When Fe3Cu [Cmmm] is calculated with DFT (r2SCAN), the permittivity at 633 nm (ε1) is -5.9 and the permittivity at 633 nm (ε2) is 17.
We ran DFT (r2SCAN) on Zr3TaRu4 [Pmmm] and found that its absorption of a small sphere in water (400 to 700 nm) is 9.4 μm²/μm³ and its absorption of a small sphere in water (700 to 1350 nm) is 5.3 μm²/μm³.
We ran DFT (r2SCAN) on ZrPdZn4 [P6/mmm] and found that its field gradient Vzz (Zr) is -9.49 ×10²¹ V/m², its field gradient's asymmetry (Zr) is 0.00, its quadrupole coupling size (Zr) is 40.4 MHz, its highest NQR line (Zr) is 12.1 MHz, its field gradient Vzz (Pd) is -3.23 ×10²¹ V/m² and its field gradient's asymmetry (Pd) is 0.00.
We ran r2SCAN+rVV10 on CdHF [Fmmm] and found that its formation energy is -1.2 eV/atom.
When Cs2CeSe2Cl2 [I4/mmm] is calculated with r2SCAN+rVV10, the distance to the next valence band is 1.22 eV.
We ran DFT (r2SCAN) on Au7Ga5 [P-1] and found that its formation energy is -0.1 eV/atom.
When In4As3P [P-43m] is calculated with DFT (r2SCAN), the r2SCAN gap without the coupling is 0.37 eV.
When TlSc(SeO4)2 [C2/m] is calculated with DFT (r2SCAN), the electron effective mass is 1.10 m_e.
We ran r2SCAN+rVV10 on NaBaYCl6 [P-31c] and found that its electron mass (in the ab plane) is 3.4 m_e and its electron mass (along c) is 5.6 m_e.
We ran DFT (r2SCAN) on Na2GePoO6 [P-31c] and found that its nearest neighbours (Ge–O) is 1.91 Å, its nearest neighbours (Po–O) is 2.06 Å and its nearest neighbours (Na–O) is 2.31 Å.
When Fr2MgFe(CN)6 [Fm-3m] is calculated with r2SCAN + SOC, the valence spin splitting is 0.00 meV, the valence spin splitting coefficient α is 0.00 eV Å, the conduction spin splitting is 0.00 meV and the conduction spin splitting coefficient α is 0.00 eV Å.
We ran DFT (r2SCAN) on CaPd5Au6 [Cmmm] and found that its formation energy is -0.3 eV/atom.